DFT results

SiO2(101) (α-cristobalite, 4.9 single silanols/nm²), band of the O-H stretch of hydrogen-bonded OH bonded to Si (2 modes per cell) at the reacting site before the step B-O-H* + HfCl4 → B-O-HfCl3* + HCl (earlier: BCl3 binds at O-H and loses Cl as HCl, then H2O replaces the grafted group's Cl with OH, releasing HCl (twice)), A_cell = 1.6 nm² | r2SCAN+rVV10 (remark: such values missed their lab check in r2SCAN+rVV10; rough for a hydrogen-bonded group) | Morse estimate of the anharmonic vibrational wave number: 3352 1/cm
(0001) surface of β-Si3N4 bearing 6.0 NH2 and 6.0 NH per square nanometer, band of the N-H stretch of hydrogen-bonded NH2 bonded to Hf and Si (one mode per cell) at the reacting site before the step N-HfCl(NH2)2* + NH3 → N-Hf(NH2)3* + HCl (earlier: HfCl4 binds at N-H and loses Cl as HCl, then NH3 replaces the grafted group's Cl with NH2, releasing HCl (twice)), A_cell = 1.5 nm² | r2SCAN+rVV10 (remark: such values missed their lab check in r2SCAN+rVV10; rough for a hydrogen-bonded group) | Morse estimate of the anharmonic vibrational wave number: 2980 1/cm